{"formula": "3R-MoS2", "case": "substitutional Mg impurity at the Mo site (Mg_Mo)", "xc": "HSE", "closest magnesium–sulfur distance, charge state 0 [angstrom]": 2.50, "off-centre displacement of the Mg atom at charge 0 [angstrom]": 0.01, "closest magnesium–sulfur distance, charge state -1 [angstrom]": 2.49, "off-centre displacement of the Mg atom at charge -1 [angstrom]": 0.02, "closest magnesium–sulfur distance, charge state -2 [angstrom]": 2.48, "off-centre displacement of the Mg atom at charge -2 [angstrom]": 0.01}